{"compound": "NiGe (nickel germanide)", "space_group": "P4/nmm, no. 129", "method": "r2SCAN meta-GGA", "L* (CIELAB colour)": 79, "redness (a*)": 2, "b* value": 5, "C* value in CIELAB color space": 6}
{"compound": "Y₂MgS₃", "space_group": "I4/mmm, no. 139", "method": "r2SCAN meta-GGA", "V_zz(Y) [×10²¹ V/m²]": 3.12, "η of the EFG at Y": 0.00, "V_zz(Mg) [×10²¹ V/m²]": -0.37, "η of the EFG at Mg": 0.00, "size of the Mg NMR quadrupolar coupling C_Q [MHz]": 1.78, "highest Mg NQR frequency [MHz]": 0.535}